Calculated properties

Q: What does r2SCAN meta-GGA give for PdLaSbO6 (P312)?
A: The elastic modulus c11 is 249 GPa, the elastic modulus c12 is 132 GPa, the elastic modulus c13 is 105 GPa, the elastic modulus c33 is 175 GPa, the elastic modulus c44 is 59.4 GPa and the elastic modulus c15 is -19.4 GPa.

Task: estimate the r2SCAN+rVV10 result for C11H8BrNO3 (P-1).
Answer: elastic modulus c24 -8.4 GPa, elastic modulus c25 -2.7 GPa, elastic modulus c26 5.4 GPa, elastic modulus c34 1.7 GPa, elastic modulus c35 -3.5 GPa and elastic modulus c36 -0.1 GPa

Task: estimate the r2SCAN meta-GGA result for PtY2Si3 (P6/mmm).
Answer: elastic modulus c11 274 GPa, elastic modulus c12 99.0 GPa, elastic modulus c13 49.9 GPa, elastic modulus c33 162 GPa and elastic modulus c44 60.8 GPa

Task: estimate the r2SCAN meta-GGA result for Ta6CaC3S6 (C2/m).
Answer: elastic modulus c46 1.4 GPa

Task: estimate the r2SCAN+U result for Ni2Li3SbO6 (C2/m).
Answer: elastic modulus c44 46.6 GPa, elastic modulus c55 49.7 GPa, elastic modulus c66 97.2 GPa, elastic modulus c15 21.1 GPa, elastic modulus c25 -18.9 GPa and elastic modulus c35 2.3 GPa

Task: estimate the r2SCAN meta-GGA result for Sr2Zn4InAl3 (P-4m2).
Answer: elastic modulus c11 112 GPa, elastic modulus c12 15.1 GPa, elastic modulus c13 39.7 GPa, elastic modulus c33 101 GPa, elastic modulus c44 33.2 GPa and elastic modulus c66 32.2 GPa

Task: estimate the r2SCAN+rVV10 result for Sn3MnSe4 (Cmmm).
Answer: elastic modulus c44 17.6 GPa, elastic modulus c55 56.7 GPa and elastic modulus c66 17.8 GPa

Q: What does r2SCAN meta-GGA give for PdRhHf4 (Cmmm)?
A: The elastic modulus c44 is 72.3 GPa, the elastic modulus c55 is 69.1 GPa and the elastic modulus c66 is 73.8 GPa.

Task: estimate the r2SCAN+rVV10 result for C22H22O4 (P-1).
Answer: elastic modulus c11 15.6 GPa, elastic modulus c12 10.8 GPa, elastic modulus c13 6.8 GPa, elastic modulus c22 15.1 GPa, elastic modulus c23 6.8 GPa and elastic modulus c33 60.2 GPa

Task: estimate the r2SCAN+U result for NaFeW2O8 (P2/c).
Answer: elastic modulus c46 -10.8 GPa

Q: What does r2SCAN meta-GGA give for NiBa2Si3 (Fmmm)?
A: The elastic modulus c44 is 30.4 GPa, the elastic modulus c55 is 42.3 GPa and the elastic modulus c66 is 29.4 GPa.

Q: What does r2SCAN meta-GGA give for FeHC5O4 (C2/m)?
A: The elastic modulus c46 is 9.6 GPa.